compound; space group; system; method; remark; result
NaLiTa2S4; P-3m1, trigonal; -; mBEEF; -; hole mass (harmonic mean over directions) 0.590 m_e
Pt3Ag2Cu; P-3m1, trigonal; ε_[11-20] = -1%, uniaxial; DFT-PBEsol; -; volume 14.8 Å³ per atom
VZnSe2; P-4m2; -; rVV10+SOC; -; magnetic moment 0.00 μB per atom
Sc2In2AlN5; R-3m, rhombohedral; -; DFT-PBEsol; without LO-TO splitting; highest zone-center phonon 661 cm⁻¹
Cs2Li4BiSb; Pmm2; -; HSEsol+SOC; without LO-TO splitting; highest zone-center phonon 394 cm⁻¹
Cs2KRbAu4Se4; Imm2, orthorhombic; -; DFT-r2SCAN; -; volume 34.5 Å³ per atom
CuAlSnS4; I-4, tetragonal; -; DFT-PBEsol; -; "hole mass (harmonic mean over directions) 0.584 m_e; shear modulus (Hill average) 24.87 GPa; Young's modulus (Hill average) 62.36 GPa; elastic constant C11 60.26 GPa; elastic constant C12 30.32 GPa"
Ta2NiAl3; R-3m, rhombohedral; -; DFT-PBEsol; -; "resistivity times mean free path, ρλ (in the basal plane) 16.91 10⁻¹⁶ Ω m²; resistivity times mean free path, ρλ (along c) 14.09 10⁻¹⁶ Ω m²; Poisson's ratio (Hill average) 0.215; longitudinal speed of sound in a polycrystal 6.045 km/s; transverse speed of sound in a polycrystal 3.641 km/s; elastic Debye temperature 491.8 K"